DFT results

Calculations on CrNiAl (Amm2) with DFT-PBE yield a calculated band gap on the k-point mesh, which may exceed the true gap (0 if below 0.1 eV) of 0.00 eV.
Calculations on Ba2ErVO6 (Fm-3m) with DFT (r2SCAN) (remark: 4f levels left out) yield a calculated band gap on the k-point mesh, which may exceed the true gap (0 if below 0.1 eV) of 1.67 eV.
Calculations on Lu2MnIn8 (P4/mmm) with DFT-PBE yield a calculated band gap on the k-point mesh, which may exceed the true gap (0 if below 0.1 eV) of 0.00 eV.
With PBE+U, we obtain for RbNiPbO4 (Pnma) a calculated band gap on the k-point mesh, which may exceed the true gap (0 if below 0.1 eV) of 0.64 eV.
With PBE+U, we obtain for Ba2NiOsO6 (P-3m1) a calculated band gap on the k-point mesh, which may exceed the true gap (0 if below 0.1 eV) of 0.00 eV.
Calculations on Mg2VAs2O9 (I4cm) with PBE+U yield a calculated band gap on the k-point mesh, which may exceed the true gap (0 if below 0.1 eV) of 3.00 eV.
Calculations on Li3Mn2F7 (C2/c) with DFT (r2SCAN) yield a calculated band gap on the k-point mesh, which may exceed the true gap (0 if below 0.1 eV) of 3.83 eV.
Calculations on Sr2LaMn3O7 (Pmmm) with DFT (r2SCAN) yield a calculated band gap on the k-point mesh, which may exceed the true gap (0 if below 0.1 eV) of 0.00 eV.
With PBE+U, we obtain for KBa2V2O7 (I4mm) a calculated band gap on the k-point mesh, which may exceed the true gap (0 if below 0.1 eV) of 0.00 eV.
With DFT-PBE, we obtain for Zr3V3C (Fd-3m) a calculated band gap on the k-point mesh, which may exceed the true gap (0 if below 0.1 eV) of 0.00 eV.
With PBE+U, we obtain for K3BiV2O8 (P-3m1) a calculated band gap on the k-point mesh, which may exceed the true gap (0 if below 0.1 eV) of 3.36 eV.
Calculations on Rb2LiGdCl6 (Fm-3m) with PBE+U yield a calculated band gap on the k-point mesh, which may exceed the true gap (0 if below 0.1 eV) of 4.81 eV.
Calculations on Cr5In3Ge (P-3c1) with DFT-PBE yield a calculated band gap on the k-point mesh, which may exceed the true gap (0 if below 0.1 eV) of 0.00 eV.
Calculations on GdSmB12 (P4/mmm) with PBE+U (remark: 4f levels left out) yield a calculated band gap on the k-point mesh, which may exceed the true gap (0 if below 0.1 eV) of 0.00 eV.
Calculations on Mn2Fe2Nb2O9 (P-3c1) with PBE+U yield a calculated band gap on the k-point mesh, which may exceed the true gap (0 if below 0.1 eV) of 0.12 eV.
Calculations on Ni2InAlO5 (P63/mmc) with DFT (r2SCAN) yield a calculated band gap on the k-point mesh, which may exceed the true gap (0 if below 0.1 eV) of 0.00 eV.
Calculations on CsPtFeF5 (Imma) with DFT (r2SCAN) yield a calculated band gap on the k-point mesh, which may exceed the true gap (0 if below 0.1 eV) of 0.88 eV.
Calculations on CoMn2O5 (Amm2) with PBE+U yield a calculated band gap on the k-point mesh, which may exceed the true gap (0 if below 0.1 eV) of 0.00 eV.
Calculations on MgCdFeF6 (C2/c) with PBE+U yield a calculated band gap on the k-point mesh, which may exceed the true gap (0 if below 0.1 eV) of 2.13 eV.
Calculations on Ti8V2CuSn6 (P-31m) with DFT-PBE yield a calculated band gap on the k-point mesh, which may exceed the true gap (0 if below 0.1 eV) of 0.00 eV.
With PBE+U, we obtain for Eu3Ga2As4 (C2/c) a calculated band gap on the k-point mesh, which may exceed the true gap (0 if below 0.1 eV) of 0.34 eV.
Calculations on Dy2Mn4Ni13Si9 (Fmmm) with DFT-PBE (remark: 4f levels left out) yield a calculated band gap on the k-point mesh, which may exceed the true gap (0 if below 0.1 eV) of 0.00 eV.
Calculations on Eu2SmPt7Sb4 (C2/m) with PBE+U (remark: 4f levels left out) yield a calculated band gap on the k-point mesh, which may exceed the true gap (0 if below 0.1 eV) of 0.00 eV.
With DFT-PBE, we obtain for Lu3Fe6Ni2Tl (P63/mmc) a calculated band gap on the k-point mesh, which may exceed the true gap (0 if below 0.1 eV) of 0.00 eV.